At the HISS level, interstitial H atom in the vicinity of the a-Al2O3/a-SiO2 interface (4.3 Å into the amorphous SiO2 from interface 2, bonded to 1 O at charge +1, bonded to 1 Si at charge -1, Fermi level at the VBM of amorphous Al2O3, against H2 molecules) (remark: one site in one model; its depth differs with its charge; not checked against measurements) shows an E^f (q = +1) of -3.34 eV.

At the RPBE level, a lone Zn adatom on stepped Rh(111) at the B step (triangular microfacet) (remark: the same calculation in r2SCAN+rVV10 missed its lab check on metal adatoms) shows an Ead at the lower side of the step edge (isolated-atom reference, negative = stable) of -1.759 eV.

According to HSE06 ΔSCF, a Hf atom (bonded to 5 O at 1.95 to 2.12 Å; 4.5 Å from the defect's centre; 1.3 Å into the amorphous HfO2 from the interface) at an O vacancy with added H (charge +3; 0.9 Å into the amorphous HfO2 from the interface) in a stack of amorphous HfO2 on amorphous SiO2 (remark: atoms' shifts narrowly missed their lab check; one small model of the interface; includes a wider rearrangement of the stack; atoms move off their sites; the passivant doesn't stay bonded at the defect; the frozen core made Hf's shifts 21% too large in test molecules) has a Hf 4f binding energy shift relative to the average inside the defect-free amorphous HfO2 of 1.01 eV.

At the binary-encounter-Bethe (BEB) theory on G0W0 levels//ωB97X-D3(BJ) level, gaseous ZrCl2I (name: dichloroiodozirconium) (remark: not checked against measurements) shows a maximum total electron-impact ionization cross section of 16.8 Å² and an electron ionization (EI) cross-section peak energy of 62 eV.

According to ωB97X-V, gaseous W(HCOO)Br4 has a magnitude of the dipole moment of 1.68 D.

According to r2SCAN on HSE06 geometries, a defect pair of Al on a lattice site and a C vacancy in C (Fd-3m) (charge -2, spin 1/2, about C2h symmetry, nucleus: C with 3 C at 1.51 to 1.53 Å and 1 Al at 2.00 Å, 2.72 Å from the atom with the most spin, mean of 2 alike) has a spin-up minus spin-down electron count in the atom's Voronoi cell of 0.000 electrons.

At the r²SCAN level, 4H-SiC (P63mc) with Cd on 6.25% of the Si sites (3.0×10²¹ cm⁻³) (periodic array of neutral dopants, site beside 4 C (hexagonal), at the undoped r2SCAN lattice, site symmetry 3m, no spin-orbit coupling) (remark: not checked against measurements; another form is close in energy, and other methods may prefer it; the valence band edge is ill-defined) shows a majority-spin VB edge shift (doped − undoped), lowest split level of -0.242 eV, a spectral weight of the lowest level of the split valence band edge (majority spin) of 67 %, a majority-spin VB edge shift (doped − undoped), second-lowest split level of 0.894 eV and a 2nd-lowest Ev sublevel spectral weight (majority spin) of 21 %.

At the HSE06-D3(BJ)//r2SCAN+rVV10 level, the ligand transfer F* + HCOOH → HCOO* + HF, which hands HCOO to a top Mg atom (originally bonded to 5 F) on MgF2(110) (1.58 nm² cell) (remark: r2SCAN+rVV10 missed its lab check on barriers; a lower path may exist) shows a forward activation barrier starting from the adsorbed reactant of 1.29 eV, a ΔETS (relative to the separated reactants) of -0.21 eV, a reverse reaction barrier with the products still adsorbed of 1.31 eV and an overall activation energy with desorption included, taken as the largest climb from any state to a later one of 1.29 eV.

At the r²SCAN level, a defect pair of C-site B and H at an interstitial site in 3C-SiC (3C polytype, charge 0, C2v symmetry, atom: the defect's B, with 1 H and 4 Si as neighbours) shows an Einstein wavenumber ν̃_E in the stiffest direction with the remaining atoms held fixed of 978 cm^-1, a second-highest vibrational wavenumber from the single-atom partial Hessian (all other atoms frozen) of 799 cm^-1 and a single-atom vibrational frequency in the softest direction with all other atoms frozen of 614 cm^-1.

According to PBEsol ΔSCF on r2SCAN+rVV10 geometries, an F atom (in F5W; bonded to W; F-W 1.90 Å; one of 4 alike) of the adsorbed product of the step WF6 → WF5* + F* on clean InP(110) (coverage 0.68 per nm²) (remark: its lab check passed, but had no case like this; the product may have lower forms; less sure, as electrons probably drifted into a level that the hole pulls down) has an EB(F 1s) (adsorbate-free surface E_vac = 0, calibrated to one experimental line) of 690.15 eV.

At the harmonic transition-state theory on optB88-vdW//rev-vdW-DF2 level, the reaction HCOOH* → COOH* + H* on Ru(0001) precovered with 5.9 O per nm² (1.02 nm² cell) (remark: the same calculation in rev-vdW-DF2 missed its lab check on clean surfaces' barriers; the barrier may be too high, as the path starts above the reactants' lowest state) shows a log10 of the forward rate constant in s⁻¹ at 200 °C of 3.1, a log10 of the forward rate constant in s⁻¹ at 300 °C of 4.7, a log10 of the forward rate constant in s⁻¹ at 400 °C of 5.9 and a log10 kb (s⁻¹ per site, unit coverages) at 300 °C of 5.1.

At the LAK on r2SCAN geometries level, a Zn atom (bonded to 4 O; 3.49 Å from the defect) at an O vacancy (charge +2; the missing O was bonded to 2 Ga and 1 Zn; nearest metals Ga at 2.0 Å, Zn at 2.5 Å, Zn at 3.1 Å, Ga at 3.2 Å and Zn at 3.4 Å) in amorphous multicomponent oxide with In, Ga and Zn cations in a mole ratio of 1:3:6 (remark: such values missed their lab check; a learned potential made the glass; includes a lasting rearrangement of the glass) shows a ⁶⁷Zn quadrupole coupling constant (C_Q) of 15.2 MHz.

At the rev-vdW-DF2 level, Al(C2H5)2(EtCp) adsorbed on Al/Ru-terminated RuAl(110) (remark: this method missed its lab check; an adsorbate's ring lies on the surface, and has nearly left its metal) shows an adsorption energy (negative values indicate binding) of -3.30 eV and a formation energy referenced to solid Al and gas-phase CH4 and H2 of 6.42 eV.

At the LC-ωPBE-D3(BJ)/SMD//B3LYP-D4 level, the aqueous silicon oxynitride etch step in which water breaks the Si-O bond of the model cluster SiF3-OSi(NH2)3 with the help of H3PO4 (3 further explicit waters, etchant at 1 mol/L, an alternative to the lowest path found, associative path) (remark: this method missed its lab check; rough, as a constrained structure stands in for a saddle) shows a Δ‡G at 25 °C (greatest increase from the reactants or any preceding local minimum) of 43.5 kJ mol⁻¹.

At the r2SCAN+rVV10 with HSE06 band edges level, Cd-site Nb in cubic CdTe (remark: a further charge may be stable; a charge may not be stable) shows a most positive stable charge of 2 e.

According to r2SCAN with semicore states, an O atom (bonded to 1 In and 3 Zn at 1.89 to 2.11 Å) in amorphous multicomponent oxide with In, Ga and Zn cations in a mole ratio of 2:1:3 (defect-free, quenched sample 4) (remark: such values missed their lab check; a learned potential made the glass) has an oxygen-17 quadrupolar coupling C_Q of 2.30 MHz.

According to r²SCAN, a Zn atom (with a share of the trapped electrons; neighbours O at 1.93, 2.01 and 2.09 Å; nearest metal In at 2.62 Å; 4.12 Å from the defect) at interstitial H (charge -1; as a hydroxyl; nearest metals Ga at 2.4 Å, In at 2.5 Å, Ga at 2.5 Å, Zn at 2.6 Å and Zn at 2.6 Å) in amorphous multicomponent oxide with In, Ga and Zn cations in a mole ratio of 5:1:6 (remark: not checked against measurements; a learned potential made the glass; it may ionize in a larger cell; metals trap two of the electrons, and in HSE06 such forms are almost never as stable as charge +1; includes a lasting rearrangement of the glass; without the cell's charged background, about 0.2 eV higher per unit of positive charge; with the core hole its sign may differ) has a Zn 1s binding energy shift without final-state effects, relative to the Zn average in the defect-free film of 0.75 eV and a ΔEB(Zn 1s, initial state) with respect to the same site in the defect-free cell of 0.53 eV.

According to G0W0@ωB97X-D3(BJ)//ωB97X-D3(BJ), gaseous SnCl2(NH2)2 (name: diamidodichlorotin) (remark: not checked against measurements) has an IE of occupied level 8, numbered from the top with degenerate levels merged of 17.0 eV, an IE of occupied level 9, numbered from the top with degenerate levels merged of 17.3 eV, an IE of occupied level 10, numbered from the top with degenerate levels merged of 24.6 eV, an IE of occupied level 11, numbered from the top with degenerate levels merged of 25.1 eV, an IE of occupied level 12, numbered from the top with degenerate levels merged of 26.8 eV and an IE of occupied level 13, numbered from the top with degenerate levels merged of 27.1 eV.

At the HSE level, an Al vacancy near the interface of SiO2 on the polar faces of Al0.25Ga0.75N (0.6 Å into the Al0.25Ga0.75N from interface 1, the metal face, (0001), of Al0.25Ga0.75N against SiO2, at a site bonded to 3 N + 1 O, Fermi level at the VBM of Al0.25Ga0.75N, against fcc Al) (remark: one site in one model; includes a wider rearrangement of the stack; a hybrid's energy for a metal is a doubtful reference; not checked against measurements) shows an E^f (q = +2) of 4.08 eV and an E^f (q = +1) of 5.76 eV.

At the r2SCAN ΔSCF on r2SCAN+rVV10 geometries level, a C atom (in C12H21O5Ti; bonded to 3 H and C; C-C 1.51 Å; one of 4 alike) of the adsorbed product of the step O-Ti(C5Me5)(OMe)2* + O3 → O-Ti(OMe)2(C5Me5O3)* (earlier: Ti(C5Me5)(OMe)3 binds at O-H and loses OMe as MeOH) on OH-terminated α-cristobalite SiO2(101) bearing 4.9 single Si–OH groups per square nanometer (coverage 0.61 per nm²) (remark: its lab check passed, but had no case like this; the product may have lower forms) shows an EB(C 1s) (adsorbate-free surface E_vac = 0, calibrated to one experimental line) of 290.24 eV.

At the ωB97M-V//ωB97X-D3(BJ) level, the gas-phase insertion HfI4 + SiHCl → Hf(SiHClI)I3 (remark: this method missed its lab check on transition metals' reaction enthalpies; the bond is only partly broken in the product) shows a ΔrH(298 K) of -98.9 kJ mol⁻¹, a ΔGr at 1 bar and 100 °C of -42.3 kJ mol⁻¹, a ΔGr at 1 bar and 200 °C of -26.5 kJ mol⁻¹, a ΔGr at 1 bar and 300 °C of -10.9 kJ mol⁻¹ and a ΔGr at 1 bar and 400 °C of 4.7 kJ mol⁻¹.

According to r2SCAN+rVV10, a C atom (in C14H17Ru; bonded to H and 2 C, and to 3 Ta of the surface) of reacted Ru(EtCp)2 (split into C14H17Ru (on Ta) and H (on Ta)) on bare Ta(110) (coverage 0.81 per nm²) (remark: other products may be lower) has a C-H bond distance of 1.13 angstrom, a smallest bonded C–C distance of 1.50 angstrom, a max. C-C bond distance of 1.51 angstrom, a closest C–Ta contact distance to the surface of 2.30 angstrom, a d_max(C–Ta) to the surface of 2.59 angstrom and a vertical position with respect to the top non-H surface atom prior to adsorption of 1.7 angstrom.

At the LAK on r2SCAN geometries level, an O atom (bonded to 2 In, 1 Ga and 1 Zn; 3.40 Å from the defect) at an O vacancy with one H 2.4 Å away (charge -1; as H on metal; the missing O was bonded to 1 In, 1 Ga and 2 Zn; the metals nearest to the vacant site are In at 1.7 Å, In at 1.9 Å, Ga at 2.5 Å, In at 2.5 Å and In at 3.4 Å) in amorphous multicomponent oxide with In, Ga and Zn cations in a mole ratio of 3:2:1 (remark: such values missed their lab check; a learned potential made the glass; it may ionize in a larger cell; metals trap two of the electrons, and in HSE06 such forms are almost never as stable as charge +1) shows an oxygen-17 quadrupolar coupling C_Q of 2.08 MHz.

At the rev-vdW-DF2 level, the band of the wag of NH2 bonded to Hf and Si (mixed with the twist of NH2 bonded to Hf and Si; the highest in wavenumber of 3 such; one mode per cell) at the reacting site after the step N-H* + HfCl4 → N-HfCl3* + HCl on β-Si3N4(0001) with 6.0 NH2 and 6.0 NH per nm² (1.5 nm² cell) (remark: not checked against measurements; the product may have lower forms) shows a per-cell infrared absorption intensity for light polarized normal to the surface of 31 km/mol.